DFT-PBEsol gives Ag substituting for Cu in HCuOF (P21/c) (1 in 8) an energy of substitution of 1.21 eV.

DFT (LDA) predicts that Ga substituting for Se (site 2 of 2) in gamma-InSe (R3m) (1 in 14) (remark: doubtful: it includes the strain energy of another functional's geometry) has an energy of substitution of 2.82 eV.

DFT (r2SCAN) predicts that Ge(Sn) in SnAu2Ba (No. 194) (sublattice concentration 1/8) has an energy of substitution of 0.47 eV.

DFT (r2SCAN) gives Al(Zn) (site 3 of 4) in Zn5Hg3Te8 (No. 8) (sublattice concentration 1/10) an energy of substitution of 0.88 eV.